First-principles data

At the ωB97M-V//ωB97X-D3(BJ) level, gaseous (CH3)2CNCHCHNC(CH3)3 (remark: not checked against measurements) shows an adiabatic ionization energy (the cation is rearranged) of 5.34 eV.

At the r²SCAN ΔSCF on r²SCAN+rVV10 geometries level, an O atom (in CO; bonded to C) of reacted tricarbonyl(1,3-cyclohexadiene)ruthenium (split into C8H8O2Ru (on Ru) and CO (on Ru)) on clean Ru(0001) surface (adsorbate coverage of 0.99 per nm²) (remark: not checked against measurements; other products may be lower) shows a core-level O 1s binding-energy shift (relative to O bonded to C in gaseous Ru(chd)(CO)3, after adding the adsorbate-free surface's work function) of -3.82 eV, an initial-state part of the O 1s shift (relative to O bonded to C in gaseous Ru(chd)(CO)3, after adding the adsorbate-free surface's work function) of -0.64 eV and a final-state (screening) part of the O 1s shift (relative to O bonded to C in gaseous Ru(chd)(CO)3, after adding the adsorbate-free surface's work function) of -3.18 eV.